| formula | symmetry | system | functional | remark | result |
|---|---|---|---|---|---|
| Ni3Au2CuSn2 | Pm, #6 | - | DFT (PBEsol) | - | unit cell dimension a 5.401 Å; b 4.408 Å; cell length c 5.576 Å |
| ordered Hg0.5Zn0.5Te(110) | I-42d, #122 | 11.1 Å thick | DFT (r2SCAN) | - | IP 5.25 eV |
| SrIrSi | P4/nmm | neutral Si-on-Ir antisite, 24-atom cell, from the pure elements | DFT (r2SCAN) | - | defect formation enthalpy ΔHf 2.67 eV |
| Cd3Hg3S5Te | P3m1, #156 | - | DFT (r2SCAN) | - | unit cell dimension a 4.249 Å; cell length c 20.87 Å |
| ordered Sn0.8Ge0.2Se2 | C2/m, #12 | two-dimensional crystal, 1-layer | r2SCAN+D3(BJ) | - | E_f -0.30 eV per atom |
| Cr4Fe5 | I4/mmm, #139 | - | PBEsol+DMFT | - | calculated energy gap 0.00 eV |
| Y2CuGa | P4/mmm | - | MACE-MPA-0 (machine-learned potential) | - | lowest zone-center optical phonon frequency (negative if imaginary) 96.51 1/cm |
| NiF3 | R-3 | (11-20) surface, 12.0 Å film | HISS | - | magnetic moment per atom 0.25 μB/atom |
| K2TeBr4I2(001) | C2/m, #12 | 6.4 Å thick | hybrid DFT (HSE06) | - | IP 6.46 eV |
| BaPdInSn2(100) | I4mm, #107 | 7.3 Å thick | DFT (PBEsol) | - | surface energy γ 0.75 J/m2 |
| NpRu2Si2(100) | I4/mmm, #139 | 6.2 Å thick | SevenNet-0 (machine-learned potential) | - | surface energy γ 1.61 J/m2 |
| ordered Sn0.0625Ge0.5625Si0.375 | R3m, #160 | neutral Sn-on-Si antisite (SnSi) (site 5 of 6), relative to the pure elements, supercell of 48 atoms | DFT (LDA) | doubtful: it includes the strain energy of another functional's geometry | defect formation enthalpy ΔHf 0.07 eV |
| UAs2 | P4/nmm | - | PBEsol+SOC | - | magnetic moment per atom 0.33 μB/atom |
| Ta2Mo | P4/nmm, #129 | - | DFT (PBEsol) | - | V/N 16.8 Å³/atom |
| Nb10Mo(001) | C2/m, #12 | 6.2 Å thick | DFT (r2SCAN) | - | WF 3.63 eV |
| CuBSe2 | Pna21, #33 | - | HLE16 | - | directionally averaged hole effective mass (harmonic mean) 0.510 m_e |